A surface Ru atom (bonded to H, 6 Al and 4 Ru; level with the adsorbate-free surface's top heavy atom) beside reacted HCOOH (split into CHO2 (on Al and Ru) and H (on Ru)) on bare, unpassivated (110) RuAl (coverage 1.00 per nm²) was studied in r2SCAN+rVV10 (remark: other products may be lower), where its bond length Ru-H equals 1.85 Å, its shortest bond length Ru-Al equals 2.57 Å, its longest bond length Ru-Al equals 2.63 Å, its shortest bond length Ru-Ru equals 2.93 Å and its longest bond length Ru-Ru equals 3.03 Å.